Compound	Symmetry	System	Method	Remark	net magnetic moment μ [μB per atom]
SrBeTiPb2	P4/nmm, no. 129	+0.75% isotropic strain within the (001) plane	DFT-PBE	doubtful	0.00